Calculated properties

r²SCAN+rVV10 run on NaBiSe₂ (#166), (101̄1) face finished: surface energy = 0.52 J/m²
r²SCAN run on CaNi₄In₆ (#121), (2 1 3) face, no spin finished: surface energy = 1.18 J/m²